Crystal	Symmetry	Case	lab value	Functional	Remark	Result
Sr2HfTiO6	Amm2	-1% biaxial strain in the (001) plane	-	DFT-PBEsol	-	unit-cell edge length a 7.841 angstrom; b-axis length 5.638 angstrom; lattice constant c 5.784 angstrom; mass density 6.462 g/cm^3; average nearest-neighbor distance 2.064 angstrom; smallest first-neighbour distance of titanium 1.855 angstrom
Sc2GaN3	C2/m	-	-	DFT-PBE	-	ΔE relative to the Immm configuration 0.269 meV atom⁻¹
cubic strontium titanium oxide	-	-	band gap = 3.2 eV (298 K)	DFT-PBE	-	computed bandgap 1.80 eV
ordered SnGe$_{0.5}$Si$_{1.5}$N$_{4}$	#6	-2.4% uniaxial strain parallel to [001]	-	SevenNet-0 (machine-learned potential)	-	energy relative to the unstrained structure 3.300 meV atom⁻¹; uniaxial tensile stress (negative in compression) -3.212 GPa
In$_{2}$AlP$_{3}$	#156	-	-	DFT-PBE	-	unit-cell edge length a 4.101 angstrom; lattice constant c 10.06 angstrom; mass density 3.960 g/cm^3; average nearest-neighbor distance 2.473 angstrom
Ru$_{2}$Co$_{5}$Ge$_{2}$Si$_{2}$	#156	-	-	MACE-MPA-0 (machine-learned potential)	without LO-TO splitting	highest optical phonon frequency at Γ 401 cm⁻¹
GeSSe	#164	-	-	PBE+D3(BJ)	without LO-TO splitting	highest optical phonon frequency at Γ 375 cm⁻¹
Li$_{2}$MgGa	#194	-	-	DFT-PBEsol	-	mass density 2.394 g/cm^3; average nearest-neighbor distance 2.668 angstrom; unit-cell edge length a 4.629 angstrom; lattice constant c 8.069 angstrom; mean bond length between the Ga site and its 11 nearest neighbours 2.851 angstrom
MgSnO$_{2}$	#156	-	-	MACE-MPA-0 (machine-learned potential)	-	heat of formation -1.90 eV atom⁻¹
ordered ZnS$_{0.5}$Se$_{0.5}$	#156	(0001) plane strained biaxially by +3%	-	AM05	-	hole effective mass (harmonic mean over directions) 0.343 mₑ
zinc metatitanate	#33	(001) plane strained biaxially by +1.5%	-	DFT-PBE	without LO-TO splitting	highest optical phonon frequency at Γ 752 cm⁻¹
KAgO	I4/mmm	-	-	AM05	-	computed E$_{g}$ (direct) 1.681 eV